First-principles data

1. thorium platinum silicide (ThPt₂Si₂) (space group I4/mmm): AM05 (remark: doubtful: it includes the strain energy of another functional's geometry) formation enthalpy -1.10 eV/atom
2. WTaS₂Se₂, 2D form: PBE formation enthalpy -0.79 eV/atom